Computed values

TiRuAl₂ in F4̄3m by GLLB-SC (remark: doubtful) => electron band mass 0.54 m_e
Ga₂Al₄P₃As₃ in Pm, (001) biaxial strain, ε = -1% by r2SCAN => electron band mass 0.34 m_e
Ge5H10N2Te2 in C2/c, at 6 GPa by rVV10 => electron band mass 0.54 m_e
Sr2SH2 in P-3m1 by WC => electron band mass 0.59 m_e